Computed values

compound, symmetry, system, theory, result
Mg3CdO4, "Cm, #8", P = 6 GPa, DFT-PBEsol, longest distance from Cd to its first shell of neighbours 2.245 Å; change in volume -4.265 %
Mg4CdZnAs4, "Pm, #6", ε_biax = -1% in the (100) plane, DFT-PBEsol, longest distance from Cd to its first shell of neighbours 3.051 Å; strain normal to the (100) plane 0.781 %
Cd2Sn2S3Se, "Cm, #8", P = 2 GPa, DFT-PBEsol, longest distance from Cd to its first shell of neighbours 2.778 Å; change in volume -2.890 %
CdHgS2, Cm, +1% uniaxial strain along [100], DFT (r2SCAN), longest distance from Cd to its first shell of neighbours 2.558 Å; mean transverse strain -0.373 %
CdZnO2, "Pmc21, #26", -, DFT-PBEsol, longest distance from Cd to its first shell of neighbours 2.220 Å
RbYCdN2, "P222, #16", ε_biax = +2.4% in the (100) plane, DFT-PBEsol, longest distance from Cd to its first shell of neighbours 2.383 Å; strain normal to the (100) plane -0.262 %
MgCdZn2O4, "Cm, #8", ε_biax = +1% in the (001) plane, DFT-PBE, longest distance from Cd to its first shell of neighbours 2.210 Å; strain normal to the (001) plane -1.131 %
PbCd3Se4, "Cm, #8", ε_biax = -1.2% in the (100) plane, DFT (LDA), longest distance from Cd to its first shell of neighbours 2.779 Å; strain normal to the (100) plane 0.940 %